Computed values

a-Ca0.5Si0.5O1.29N0.14 deposited on 4H-SiC was studied in DFT-r2SCAN (remark: a learned potential made the glass), where its gate insulator density ρ_ins equals 2.629 g/cm3 and its high-frequency dielectric constant of the insulator equals 2.641.
MoSi2 on ZnTe(001) was studied in DFT-r2SCAN, where its interfacial energy equals 2.36 J m⁻².
Within r2SCAN+rVV10, the Cu(111)/BaO(001) interface is found to have a separation between the metal and substrate slabs of 2.56 Å.
Within r2SCAN+rVV10 with HSE06 band edges, 1L-MoSeTe/1L-W0.25Mo0.75S2 is found to have a conduction band offset E_c(top layer) − E_c(bottom layer) of 0.626 eV.
a Ti2AlN/Si(110) stack was studied in r2SCAN with HSE06 band edges (remark: this method failed its lab check), where its electron barrier height equals 0.28 eV and its hole barrier height equals 0.84 eV.
Within r2SCAN+rVV10 with HSE06 band edges, δ-NbN(100)/rhombohedral RbLaS2(10-14) (remark: this method failed a lab check: a barrier's change between two metals on one substrate) is found to have an electron barrier height of 0.76 eV and a hole barrier height of 2.67 eV.
Within r2SCAN+rVV10, the MAX-phase Ti2AlN(0001)/TiO2(101) (I41/amd) interface is found to have a minimum atom–atom distance between film and substrate of 2.05 Å and an interface dipole barrier of -0.10 eV.
Within r2SCAN+rVV10, CuPd(110) on ZnGa2O4(001) (spinel structure) (remark: this method failed a lab check: a work of adhesion's change between two substrates) is found to have a W_sep of 1.36 J m⁻², a work of adhesion W_ad (at most 2γ_metal) of 1.36 J m⁻² and an equilibrium wetting angle θ_eq of 108 degrees.
a film of crystalline WAlC2 on a-ZrO2 was studied in DFT-r2SCAN (remark: a learned potential made the glass), where its vacuum work function of the separated metal slab equals 3.903 eV and its unrelaxed work of separation equals 2.175 J m⁻².
Within r2SCAN+rVV10, Rh(001) on GaN(11−20) (wurtzite structure) is found to have a separation between the metal and substrate slabs of 1.96 Å.
a PtSi/β-Ga2O3(100) stack was studied in DFT-r2SCAN, where its interfacial energy equals 0.60 J m⁻².
Within r2SCAN with HSE06 band edges, a film of largely disordered LuTa on a-ZrO2 (remark: a learned potential made the glass; doubtful) is found to have a hole barrier height of 4.285 eV.
Within r2SCAN+rVV10, SnO monolayer/Sc(0001) is found to have an unrelaxed work of separation W_sep of 1.401 J m⁻², a sheet-to-surface distance of 2.656 Å, a contact work function of 3.730 eV and a ΔE_vac on adding the sheet of 0.141 eV.
Within r2SCAN+rVV10 with HSE06 band edges, the tetragonal CuAlS2(110)/cubic SiC2N4(110) interface is found to have a valence band offset E_v(film) − E_v(substrate) of 2.26 eV and a conduction band offset E_c(film) − E_c(substrate) of -0.16 eV.
Within DFT-r2SCAN, a film of Os3Ir on a-HfO2 (remark: a learned potential made the glass; this method failed a lab check: effective work function on HfO₂) is found to have an effective work function (EWF) of 4.448 eV.
Within a dielectric-dependent hybrid + spin-orbit coupling, the Sr0.5Ca0.5Sn0.5Ge0.5O3–LaAlO3 heterointerface, coherently strained to (001)-oriented LaAlO3 (remark: this method failed a lab check: barrier for electrons) is found to have a conduction band offset E_c(second layer) − E_c(first layer) of 1.460 eV.